According to RPBE//rev-vdW-DF2, the loss of one N atom from adsorbed N2O to the Ni(111) surface, leaving NO* and N* (remark: not checked against measurements) has a reaction energy relative to isolated adsorbed species, without coadsorbate interactions of -1.65 eV.
According to DD-PBE0 on HSE06 geometries, C_N–H_i in sinoite (disilicon dinitride oxide) (defect charge -1, electron spin 1/2, point symmetry ~C1) (remark: this charge is never the stable one) has a total spin population on the C atoms of 0.36 electrons, a total spin population on the H atoms of 0.36 electrons, a total spin population on the N atoms of 0.09 electrons, a total spin population on the O atoms of 0.07 electrons and a total spin population on the Si atoms of 0.12 electrons.
At the scalar-relativistic MP2 level, an isolated pair of neutral Ir and Tl atoms (lowest electronic state found, relative to the separate atoms) (remark: not checked against measurements; lacks spin-orbit coupling, which matters here) shows an interaction energy ΔE_int at 2.4 Å of -2.190 eV.
According to rev-vdW-DF2 with HSE06 band edges, the point defect As_Te in alpha-tellurium dioxide (Δμ_i = 0 for all elements, relative to the elemental phases) (remark: not checked against measurements) has a defect formation energy at mid-gap of -0.12 eV and a lowest-formation-energy charge state at midgap of -1 e.
According to PBE0-D3(BJ), the gas-phase reaction YCp2(NEt2) → YCp2 + NEt2 has a r(Y-N), leaving ligand, reactant geometry of 2.178 Å, a total Mayer-Wiberg bond order to the leaving ligand of 0.79, a relaxed force constant (1/compliance constant) of the scissile bond of 197 N/m, a net Bader charge on the leaving group in the reactant of -0.71 e and an electronic dissociation energy to frozen fragments of 349 kJ mol⁻¹.
At the DFT (r2SCAN) level, a Ga atom (bonded to 4 O; 2.66 Å from the defect) at interstitial H (charge +1; as a hydroxyl; nearest metals In at 2.4 Å, Zn at 2.5 Å, Zn at 2.6 Å, In at 2.6 Å and Ga at 2.7 Å) in am-InGaZnO4 (remark: not checked against measurements; a learned potential made the glass; without the cell's charged background, about 0.2 eV higher per unit of positive charge; with the core hole its sign may differ) shows a Ga 1s XPS binding energy shift (initial-state approximation) referenced to the mean of all Ga sites in the defect-free film of 0.26 eV and a defect-induced initial-state shift in the Ga 1s binding energy of the same atom of 0.18 eV.
At the harmonic transition-state theory on r²SCAN+rVV10//rev-vdW-DF2 level, ring-opening reaction of cyclo[C(CC)CCC(CH3)(O)CHCH]* to adsorbed CH3C(O)CHCHC(CC)CC over Ru(10-11) (remark: the same calculation in rev-vdW-DF2 missed its lab check on barriers) shows a log10(k_1/s⁻¹), forward step, T = 200 °C of 4.9, a log10(k_1/s⁻¹), forward step, T = 300 °C of 6.4, a log10(k_1/s⁻¹), forward step, T = 400 °C of 7.4 and a common logarithm of the rate constant of the back reaction in s⁻¹ at 300 °C of 1.3.
According to rev-vdW-DF2, the reaction Mo((CH3)3CN)2(N(CH3)2)2* → Mo((CH3)3CN)2(CH3NCH2)(N(CH3)2)* + H* on Mo(110) precovered with 9.1 O per nm² (cell cross-section 1.75 nm^2) (remark: this method missed its lab check on clean surfaces' barriers; the layer rearranges into a higher form than its reference, and a lower one may exist; the barrier may be too high, as the path starts above the reactants' lowest state) has an E_a from the adsorbed reactant of 0.59 eV.
At the r²SCAN on HSE06 geometries level, N_O–N_O in wurtzite zinc oxide (charge +1, spin 1/2, about C1 symmetry, nucleus: Zn with 2 O at 1.98 to 2.00 Å, 1 N at 2.10 Å and 1 Zn at 2.57 Å, 2.81 Å from the atom with the most spin) (remark: this charge is never the stable one) shows a ⁶⁷Zn electric quadrupole coupling e²qQ/h of 21.1 MHz and a local spin population from Voronoi analysis of 0.037 electrons.
At the PBE0-D3(BJ)//ωB97X-D3(BJ) level, gaseous Ti(OH)4 (name: tetrahydroxotitanium) (remark: not checked against measurements) shows a vertical ionization energy of 11.03 eV, a first adiabatic ionization energy of 10.25 eV, an electron affinity E(optimized neutral) − E(optimized anion) of 0.31 eV and a negative-ion vertical detachment energy of 1.20 eV.
According to ωB97X-D3(BJ), the vapor-phase abstraction reaction of SiF4 with hydrogen atoms producing SiF3 and HF has a 298 K reaction entropy at 1 bar of 58.3 J/(mol K) and a ΔZPVE from reactants to products of 13.6 kJ mol⁻¹.
At the DFT (r2SCAN) level, the coherent twin boundary on (111) in zinc sulfide [F-43m, No. 216] (rotation twin, with 2×10²⁰ conduction electrons per cubic centimetre) shows an expansion normal to the fault plane of 0.01 Å.
At the DD-RSH-CAM level, the point defect P_i in wurtzite gallium nitride [P63mc, No. 186] shows a nearest-neighbour distance d_NN of P (neighbour: N), charge +3 of 1.71 Å, a nearest-neighbour distance d_NN of P (neighbour: N), charge +1 of 1.71 Å, a nearest-neighbour distance d_NN of P (neighbour: N), charge 0 of 1.61 Å and a nearest-neighbour distance d_NN of P (neighbour: N), charge -1 of 1.67 Å.
At the DFT (PBEsol) level, Bi5Cu4S10 [C2/m, No. 12] (r2SCAN-optimized geometry with lattice parameters b < c < a) shows a Fermi velocity averaged over the Fermi surface of 2.39 ×10⁵ m/s.
According to DFT (r2SCAN), interstitial F in 4H-SiC [P63mc] (4H polytype, charge +1) (remark: such values missed their lab check; the frozen core may make Si's shifts 10 to 20% too large) has a Si 2p E_B(defective) − E_B(pristine) in the initial-state picture for an atom 1.7 Å from the defect centre of 1.35 eV, a Si 2p E_B(defective) − E_B(pristine) in the initial-state picture for an atom 2.4 Å from the defect centre of 0.40 eV, a Si 2p E_B(defective) − E_B(pristine) in the initial-state picture for an atom 2.5 Å from the defect centre of 0.38 eV, a Si 2p E_B(defective) − E_B(pristine) in the initial-state picture for an atom 2.8 Å from the defect centre of 0.36 eV, a Si 2p E_B(defective) − E_B(pristine) in the initial-state picture for an atom 2.9 Å from the defect centre of 0.43 eV and a Si 2p E_B(defective) − E_B(pristine) in the initial-state picture for an atom 3.0 Å from the defect centre of 0.43 eV.
At the r²SCAN with semicore states level, an In atom (bonded to 4 O at 2.01 to 2.10 Å) in amorphous phase of In-Ga-Zn-O with 1:1:4 cation stoichiometry (defect-free, melt-quenched sample 1) (remark: such values missed their lab check, which had only other elements; a learned potential made the glass) shows a ¹¹⁵In quadrupolar coupling constant C_Q of -151 MHz.
At the LAK on r²SCAN geometries level, an O atom (bonded to 1 In, 1 Ga and 2 Zn; 3.68 Å from the defect) at an O vacancy holding one H (charge +1; as H on metal; the missing O was bonded to 2 Ga and 1 Zn; nearest metals Ga at 1.8 Å, Zn at 2.1 Å, Ga at 2.3 Å, Zn at 2.9 Å and In at 3.2 Å) in amorphous In-Ga-Zn oxide (In:Ga:Zn = 2:1:2) (remark: such values missed their lab check; a learned potential made the glass) shows a C_Q (e²qQ/h) of ¹⁷O of 3.20 MHz.
At the r²SCAN+rVV10 level, Si0.5Ge0.5(100), with OH on each dimer's Si and H on its Ge, on alternate sides of the row, after replacing 3.3 OH per nm² by F (1.23 nm^2 surface supercell) (remark: one random arrangement of the alloy) shows a number of cleaved back bonds in the supercell of 0.0.
At the ωB97M-V//ωB97X-D3(BJ) level, the gas-phase dissociation GeMe2(vinyl)⁻ → GeMe2⁻ + C2H3 (remark: not checked against measurements) shows a ΔE of dissociation at 0 K of 3.28 eV.
According to ωB97M-V//ωB97X-D3(BJ), the reactant complex of the gas-phase reaction MoOCl4 + SiF(OH)(OSiH3)2 → MoO(OSiF(OSiH3)2)Cl3 + HCl (singlet; second reactant: a molecular model of a silanol beside a fluoride; surface modeled: silica) (remark: not checked against measurements) has an enthalpy minus the summed enthalpies of the isolated reactants, all at 298 K of -66.6 kJ mol⁻¹.
At the scalar-relativistic r²SCAN level, a two-atom system of uncharged Be and Nb in free space (lowest electronic state located, positive if the negative end points away from Nb) shows a dipole moment at R = 0.1 Å of 0.59 D, a dipole moment at R = 0.125 Å of 0.53 D, a dipole moment at R = 0.15 Å of 0.51 D, a dipole moment at R = 0.2 Å of 0.53 D, a dipole moment at R = 0.25 Å of 0.61 D and a dipole moment at R = 0.3 Å of 0.62 D.
At the PBE0-D3(BJ) level, the gas-phase reaction CH2CCHC(CH2)OH → CH2CCCCH2 + H2O (remark: not checked against measurements) shows a 298 K enthalpy of reaction of 144.3 kJ mol⁻¹ and a ΔS_reaction (T = 298 K, P = 1 bar) of 152 J/(mol K).
At the r²SCAN+rVV10 level, the reaction HCl(g) → HCl(surface, split or whole) on hydroxylated rutile SnO2(110), with 4.7 terminal OH and 4.7 bridging OH per nm², after adsorbing 6.2 HCl per nm² (1.29 nm² cell) (remark: not checked against measurements; sensitive to the slab's thickness) shows an average reaction energy from zero to this coverage of -0.96 eV and a mean ΔE_rxn from 4.7 nm⁻² up to this coverage of -0.60 eV.
According to transition-state theory on optB88-vdW//r²SCAN+rVV10, (cyclopentadienyl)tris(dimethylamido)hafnium adsorbed on amorphous SiO2 with 4.1×10¹⁴ OH/cm² (simulation cell cross-section 1.45 nm²) (remark: not checked against measurements; one patch of a glass that a learned potential made; the slab has a lower form) has an Arrhenius desorption activation energy of the intact molecule at 250 °C of 1.42 eV, a log10 of the molecular desorption rate constant in s⁻¹ at 150 °C of 3.7, a log10 of the molecular desorption rate constant in s⁻¹ at 250 °C of 6.9, a log10 of the molecular desorption rate constant in s⁻¹ at 350 °C of 9.1 and a log10 of the molecular desorption rate constant in s⁻¹ at 450 °C of 10.7.